Calculated properties

| compound | space group | case | method | remark | result | experimental value |
|---|---|---|---|---|---|---|
| ScGa3O6 | R3 | - | r2SCAN | - | net magnetization 0.0 μ_B/atom | - |
| BiIr2O7 | Imma | - | r2SCAN+rVV10 | the magnetic order is undecided | largest site-resolved magnetic moment 0.21 Bohr magnetons; μ0M 0.00 T; absolute spin polarisation at the Fermi level 0.00 %; magnetic energy difference ΔE = E_other − EFM (lowest-energy other order) -3 meV per magnetic atom | - |
| CuNi2O3 | C2/c | - | r2SCAN+U | - | atomic volume 9 Å³/atom | - |
| YTi7O12 | C2/c | - | r2SCAN+U | - | rigidity modulus 62 GPa; modulus of elasticity in tension 167 GPa | - |
| Zr9CoPd9Pb8Bi | P31m | (0001) face | r2SCAN | - | surface energy per unit area 1.3 J/m^2 | - |
| CaTi4O8 | P-1 | - | r2SCAN+U | - | theoretical Eg 0.9 eV | - |
| LiSc2O3 | Immm | - | r2SCAN | - | density ρ 3.91 g/cm3; energy relative to competing phases 37 meV atom⁻¹; cohesion energy 6.23 eV atom⁻¹; N(EF) 0.25 per eV per atom | - |
| Bi3O4 | P-1 | - | r2SCAN+rVV10 | - | atomic volume 17 Å³/atom | - |
| Mg3TiSe5 | P2_1/m | - | r2SCAN+rVV10 | - | density ρ 4.45 g/cm3; energy relative to competing phases 45 meV atom⁻¹; cohesion energy 4.02 eV atom⁻¹; N(EF) 0.07 per eV per atom | - |
| CoMnSe3 | P-3 | - | r2SCAN+rVV10 | - | atomic volume 19 Å³/atom | - |
| YPt3In | P-31c | - | r2SCAN | - | atomic volume 19 Å³/atom | - |
| SrNiAg | P2_1/m | - | r2SCAN | the magnetic order is undecided | largest site-resolved magnetic moment 0.80 Bohr magnetons; μ0M 0.11 T; absolute spin polarisation at the Fermi level 30 %; magnetic energy difference ΔE = E_other − EFM (lowest-energy other order) 0.0 meV per magnetic atom | - |
| WMo2N3 | P63/mcm | - | PET-MAD, harmonic, on a structure that the potential relaxed and DFT didn't | - | lowest zone-center optical phonon frequency (MLIP, imaginary shown as negative) 98 cm-1; highest zone-centre mode wavenumber from an ML force field neglecting LO/TO splitting 604 cm-1; MLIP-predicted frequency of the softest cell-doubling mode (negative for an unstable mode) -108 cm-1; MLIP minimum phonon frequency ω_min (negative if imaginary, otherwise 0) -108 cm-1; MLIP maximum phonon frequency 608 cm-1 | - |
| TeSeO4 | Cc | - | r2SCAN+rVV10 | - | density ρ 4.96 g/cm3; energy relative to competing phases -5 meV atom⁻¹; cohesion energy 3.72 eV atom⁻¹ | density 4.927 g/cm³ (X-ray diffraction) |
| Y2BiO5 | P-1 | - | r2SCAN+rVV10 | - | theoretical direct gap Eg^dir 1.49 eV | - |
| Mo3N4 | R-3m | - | r2SCAN | - | atomic volume 10 Å³/atom | - |